DFT results

With PBE, we obtain for a thin (010)-oriented layer of Be3O4Zn (about 10 Å thick (on the ordered crystal's own axes), with S for the outermost O) a work function of 5.0 eV.